r2SCAN+rVV10 with PBEsol's Born charges and ε∞ gives the 8-formula-unit BaTiO₃ perovskite supercell with 7 Ca substituted for Ba (one quasi-random cell, stress-free, space group Pm, pseudocubic axes a ≤ b ≤ c, single domain at 0 K and fixed strain) (remark: this method missed its lab check; a very soft mode makes the permittivity uncertain along one axis; the cell is polar, so this may be a frozen ferroelectric's response) a smallest principal value of the zero-frequency dielectric tensor of 43.5, an intermediate principal static dielectric constant of 101 and a maximum static dielectric eigenvalue ε_max of 219.
r2SCAN+rVV10 with PBEsol's Born charges and ε∞ gives perovskite CaZrO3 ((110) film at +2% biaxial strain, space group Pnma, pseudocubic axes a ≤ b, single domain at 0 K and fixed strain) (remark: not checked against measurements) a smallest principal value of the zero-frequency dielectric tensor of 29.0, an intermediate principal static dielectric constant of 29.9 and a maximum static dielectric eigenvalue ε_max of 79.5.
r2SCAN+rVV10 with PBEsol's Born charges and ε∞ predicts that rutile TiO₂ with 2 Ti replaced by Nd and 1 oxygen vacancy in a supercell of 12 formula units (most stable of the configurations considered, sp. gr. P1, a ≤ b (ideal rutile axes), single domain at 0 K, cell fixed at its stress-free shape and volume) (remark: this method missed its lab check; the rutile cell is partly reconstructed; the rutile cell can't hold a distortion that may lower it; the cell is polar, so this may be a frozen ferroelectric's response; undoped rutile TiO2 comes out much too soft) has a smallest principal value of the zero-frequency dielectric tensor of 32.5, an intermediate principal static dielectric constant of 49.1 and a maximum static dielectric eigenvalue ε_max of 55.2.
LDA predicts that rutile TiO₂ with 1 Ti replaced by Be and 1 oxygen vacancy in a supercell of 16 formula units (most stable of the configurations considered, sp. gr. P1, a ≤ b (ideal rutile axes), single domain at 0 K, cell fixed at its stress-free shape and volume) (remark: the same calculation in r2SCAN+rVV10 missed its lab check; the rutile cell is partly reconstructed; the rutile cell can't hold a distortion that may lower it; the cell is polar, so this may be a frozen ferroelectric's response; undoped rutile TiO2 comes out much too soft) has a smallest principal value of the zero-frequency dielectric tensor of 65.7, an intermediate principal static dielectric constant of 92.6 and a maximum static dielectric eigenvalue ε_max of 170.
LDA gives the 8-formula-unit SrTiO₃ perovskite supercell with 1 Zr substituted for Ti (stress-free, space group R3, pseudocubic axes a ≤ b ≤ c, single domain at 0 K and fixed strain) (remark: the same calculation in r2SCAN+rVV10 missed its lab check; the cell is polar, so this may be a frozen ferroelectric's response; omits the quantum motion that keeps real SrTiO3 non-polar) a smallest principal value of the zero-frequency dielectric tensor of 99.1, an intermediate principal static dielectric constant of 115 and a maximum static dielectric eigenvalue ε_max of 115.
LDA predicts that the 12-formula-unit anatase TiO₂ cell containing 1 Ba_Ti and 1 oxygen vacancy (V_O) (most stable configuration found, cell and ions fully relaxed, P1 symmetry, ideal anatase axes (a ≤ b), single-domain response at fixed strain, T = 0 K) (remark: the same calculation in r2SCAN+rVV10 missed its lab check; the anatase cell is partly reconstructed; the cell is polar, so this may be a frozen ferroelectric's response) has a smallest principal value of the zero-frequency dielectric tensor of 26.3, an intermediate principal static dielectric constant of 39.1 and a maximum static dielectric eigenvalue ε_max of 41.1.
PBEsol predicts that perovskite-structured CaTiO₃ ((001) film clamped to the lattice of SrRuO3, space group Pmn21, pseudocubic axes a ≤ b, single domain at 0 K and fixed strain) (remark: the same calculation in r2SCAN+rVV10 missed its lab check; the cell is polar, so this may be a frozen ferroelectric's response; r2SCAN+rVV10 overestimates undoped CaTiO3's permittivity) has a smallest principal value of the zero-frequency dielectric tensor of 41.7, an intermediate principal static dielectric constant of 57.1 and a maximum static dielectric eigenvalue ε_max of 67.8.
r2SCAN+rVV10 with PBEsol's Born charges and ε∞ predicts that rutile-type TiO₂ ((111) thin film under 50% of the strain needed to match the RhO₂ lattice, space group C2/m, parent rutile axes a ≤ b, single-domain state at 0 K, strain held fixed) (remark: this method missed its lab check; its symmetry isn't settled; undoped rutile TiO2 comes out much too soft) has a smallest principal value of the zero-frequency dielectric tensor of 126, an intermediate principal static dielectric constant of 261 and a maximum static dielectric eigenvalue ε_max of 369.
PBEsol predicts that rutile-type TiO₂ ((110) film strained 25% of the way to the lattice of WO2, space group Imma, the ideal rutile cell's axes a ≤ b, single domain at 0 K and fixed strain) (remark: the same calculation in r2SCAN+rVV10 missed its lab check; undoped rutile TiO2 comes out much too soft) has a smallest principal value of the zero-frequency dielectric tensor of 133, an intermediate principal static dielectric constant of 170 and a maximum static dielectric eigenvalue ε_max of 318.
LDA gives perovskite-structured SrTiO₃ ((001) film at +3% biaxial strain, space group Ima2, pseudocubic axes a ≤ b, single domain at 0 K and fixed strain) (remark: the same calculation in r2SCAN+rVV10 missed its lab check; the cell is polar, so this may be a frozen ferroelectric's response; omits the quantum motion that keeps real SrTiO3 non-polar) a smallest principal value of the zero-frequency dielectric tensor of 34.9, an intermediate principal static dielectric constant of 61.7 and a maximum static dielectric eigenvalue ε_max of 69.0.
PBEsol gives yttrium- and molybdenum-doped TiO₂ anatase (2 Y and 1 Mo in place of titanium in 8 formula units) (most stable configuration found, cell and ions fully relaxed, P1 symmetry, ideal anatase axes (a ≤ b), single-domain response at fixed strain, T = 0 K) (remark: the same calculation in r2SCAN+rVV10 missed its lab check; the anatase cell is partly reconstructed; the cell is polar, so this may be a frozen ferroelectric's response) a smallest principal value of the zero-frequency dielectric tensor of 17.1, an intermediate principal static dielectric constant of 32.7 and a maximum static dielectric eigenvalue ε_max of 54.5.
PBEsol predicts that rutile-structured TiO₂ with Ti-site Hf substitution (1 in 8 f.u.) ((110) film at +2% biaxial strain, space group Cm, the ideal rutile cell's axes a ≤ b, single domain at 0 K and fixed strain) (remark: the same calculation in r2SCAN+rVV10 missed its lab check; functionals disagree on whether it's polar; for one orientation of the dopants; the cell is polar, so this may be a frozen ferroelectric's response; undoped rutile TiO2 comes out much too soft) has a smallest principal value of the zero-frequency dielectric tensor of 95.9, an intermediate principal static dielectric constant of 97.1 and a maximum static dielectric eigenvalue ε_max of 285.
r2SCAN+rVV10 with PBEsol's Born charges and ε∞ gives the 8-formula-unit SrTiO₃ perovskite supercell with 3 Hf substituted for Ti (1 SQS cell, unstressed, sp. gr. P1, apc ≤ bpc ≤ cpc, monodomain, 0 K, const. strain) (remark: this method missed its lab check; the cell is polar, so this may be a frozen ferroelectric's response; omits the quantum motion that keeps real SrTiO3 non-polar) a smallest principal value of the zero-frequency dielectric tensor of 52.6, an intermediate principal static dielectric constant of 68.5 and a maximum static dielectric eigenvalue ε_max of 85.2.
r2SCAN+rVV10 with PBEsol's Born charges and ε∞ predicts that perovskite CdZrO3 (stress-free, space group R3c, pseudocubic axes a ≤ b ≤ c, single domain at 0 K and fixed strain) (remark: not checked against measurements) has a smallest principal value of the zero-frequency dielectric tensor of 24.3, an intermediate principal static dielectric constant of 24.3 and a maximum static dielectric eigenvalue ε_max of 32.6.
LDA predicts that perovskite BiScO3 (stress-free, space group R3c, pseudocubic axes a ≤ b ≤ c, single domain at 0 K and fixed strain) (remark: not checked against measurements; the cell is polar, so this may be a frozen ferroelectric's response) has a smallest principal value of the zero-frequency dielectric tensor of 27.7, an intermediate principal static dielectric constant of 46.2 and a maximum static dielectric eigenvalue ε_max of 46.3.
PBEsol predicts that Ruddlesden-Popper-type Ca₂TiO₄ (stress-free, space group Pbca, the ideal Ruddlesden-Popper cell's axes a ≤ b, single domain at 0 K and fixed strain) (remark: the same calculation in r2SCAN+rVV10 missed its lab check) has a smallest principal value of the zero-frequency dielectric tensor of 18.6, an intermediate principal static dielectric constant of 78.2 and a maximum static dielectric eigenvalue ε_max of 94.3.
PBEsol predicts that Be-doped rock-salt MgO (4 Be replacing Mg in 16 formula units) (1 SQS cell, unstressed, sp. gr. P1, apc ≤ bpc ≤ cpc, monodomain, 0 K, const. strain) (remark: the same calculation in r2SCAN+rVV10 missed its lab check; r2SCAN+rVV10 misses the rise in permittivity seen in real (Be,Mg)O films) has a smallest principal value of the zero-frequency dielectric tensor of 9.16, an intermediate principal static dielectric constant of 9.58 and a maximum static dielectric eigenvalue ε_max of 12.0.
r2SCAN+rVV10 with PBEsol's Born charges and ε∞ gives perovskite BaTiO3 ((110) film at -2% biaxial strain, space group Amm2, pseudocubic axes a ≤ b, single domain at 0 K and fixed strain) (remark: this method missed its lab check; the cell is polar, so this may be a frozen ferroelectric's response) a smallest principal value of the zero-frequency dielectric tensor of 34.7, an intermediate principal static dielectric constant of 47.6 and a maximum static dielectric eigenvalue ε_max of 284.
r2SCAN+rVV10 with PBEsol's Born charges and ε∞ predicts that rutile TiO₂ with 1 Ti replaced by Mg and 2 by Sb in a supercell of 8 formula units (stress-free orthorhombic cell (Imm2), most stable ordering examined, axes of the rutile prototype with a ≤ b, constant-strain values for one domain at 0 K) (remark: this method missed its lab check; functionals disagree over twofold along one direction; the cell is polar, so this may be a frozen ferroelectric's response; undoped rutile TiO2 comes out much too soft) has a smallest principal value of the zero-frequency dielectric tensor of 31.8, an intermediate principal static dielectric constant of 62.9 and a maximum static dielectric eigenvalue ε_max of 178.
LDA predicts that Ruddlesden-Popper Sr₂TiO₄ with 2 Sr replaced by Ba per 4 formula units (lowest arrangement found, stress-free, space group Pmma, the ideal Ruddlesden-Popper cell's axes a ≤ b, single domain at 0 K and fixed strain) (remark: the same calculation in r2SCAN+rVV10 missed its lab check) has a smallest principal value of the zero-frequency dielectric tensor of 19.8, an intermediate principal static dielectric constant of 90.4 and a maximum static dielectric eigenvalue ε_max of 98.1.
LDA predicts that layered perovskite Sr₃Ti₂O₇ (Ruddlesden-Popper) with 1 K in place of Sr and 1 Ta in place of Ti for every 2 formula units (lowest arrangement found, stress-free, space group C2, the ideal Ruddlesden-Popper cell's axes a ≤ b, single domain at 0 K and fixed strain) (remark: the same calculation in r2SCAN+rVV10 missed its lab check; the cell is polar, so this may be a frozen ferroelectric's response; its symmetry isn't settled) has a smallest principal value of the zero-frequency dielectric tensor of 20.8, an intermediate principal static dielectric constant of 114 and a maximum static dielectric eigenvalue ε_max of 128.
LDA predicts that Te-doped anatase TiO₂ (2 Te replacing Ti per 8 f.u.) (model: one quasi-random cell, geometry: stress-free, space group: P1̄, axes: ideal anatase with a ≤ b, single domain, 0 K, fixed strain) (remark: the same calculation in r2SCAN+rVV10 missed its lab check) has a smallest principal value of the zero-frequency dielectric tensor of 25.1, an intermediate principal static dielectric constant of 27.3 and a maximum static dielectric eigenvalue ε_max of 68.5.
r2SCAN+rVV10 with PBEsol's Born charges and ε∞ predicts that perovskite CaTiO3 ((111) film at 0% biaxial strain, space group Pnma, pseudocubic axes a ≤ b ≤ c, single domain at 0 K and fixed strain) (remark: this method missed its lab check; a very soft mode makes the permittivity uncertain normal to the film; functionals disagree over twofold along one direction; functionals disagree on whether it's polar; its symmetry isn't settled; r2SCAN+rVV10 overestimates undoped CaTiO3's permittivity) has a smallest principal value of the zero-frequency dielectric tensor of 254, an intermediate principal static dielectric constant of 890 and a maximum static dielectric eigenvalue ε_max of 7030.
r2SCAN+rVV10 with PBEsol's Born charges and ε∞ predicts that perovskite-structured SrHfO₃ (monodomain Pnma phase, (001) film biaxially strained by +2%, pseudocubic setting with a ≤ b, fixed-strain response at 0 K) (remark: not checked against measurements) has a smallest principal value of the zero-frequency dielectric tensor of 25.7, an intermediate principal static dielectric constant of 31.1 and a maximum static dielectric eigenvalue ε_max of 45.8.